DFT results

Task: estimate the GGA-PBEsol result for Ir7In (Fm-3m).
Answer: longitudinal sound speed in the polycrystalline material 5.259 km/s, vt (polycrystal) 2.946 km/s and Debye temperature derived from elastic moduli 399.7 K

Q: What does GGA-PBEsol give for Mg2SnCdTe4 (C2/m, #12) (remark: without LO-TO splitting)?
A: The top zone-centre optical mode is 210 cm⁻¹.

Q: What does r2SCAN+rVV10 give for Ti3C (Cmcm, #63)?
A: The density of states within about 0.2 eV of the Fermi energy is 0.829 states/eV per atom.

Task: estimate the MACE-MPA-0 (machine-learned potential) result for ZrCo2P2 (I4/mmm, #139).
Answer: bulk modulus 200 GPa